We ran MS1 on Ni_Au in SnAuMg2 (P4/mmm, tetragonal) (on 1 of 8 sublattice sites) (remark: doubtful) and found that its N(E) within ~0.4 eV of E_F is 0.324 states/eV per atom.

We ran PBEsol on delta-Al3Ni2 and found that its V/N is 13.5 A^3/atom.

When Cu_Ni⁰ in Cu2NiSi (I-4m2, tetragonal) (32-atom supercell) is calculated with HSE06, the N(E) within ~0.4 eV of E_F is 0.283 states/eV per atom.

We ran MGGAC on S_Ag⁰ in TiMnAgS4 (Imma, orthorhombic) (28-atom supercell) and found that its N(E) within ~0.4 eV of E_F is 0.230 states/eV per atom, its near-E_F spin polarization is 32.56 %, its total spin magnetic moment of the cell is 0.822 Bohr magnetons and its largest atomic spin magnetic moment is 3.599 Bohr magnetons.

We ran LDA on the (100) surface of IrCo4Al5 (Cmmm) (8.1 Å film) and found that its N(E) within ~0.2 eV of E_F is 0.750 states/eV per atom.

We ran TM on V_Te⁰ (site 2 of 2) in BiAg5Te6 (C2/m, monoclinic) (36-atom supercell, elemental reference states) (remark: doubtful: it includes the strain energy of another functional's geometry) and found that its formation energy is 0.94 eV.

When a (100) film of SrPdZnSn2 (about 9 Å thick (on the ordered crystal's own axes)) is calculated with r²SCAN (remark: doubtful), the N(E) within ~0.2 eV of E_F is 0.501 states/eV per atom.

In experiments on CdSiAs2 (I-42d), the band gap is 1.55 eV (chalcopyrite). When chalcopyrite CdSiAs2 (I-42d) is calculated with MS-B86bl, the calculated largest E_g near the Fermi energy is 0.898 eV and the calculated gap between the highest occupied and lowest unoccupied levels is 0.898 eV.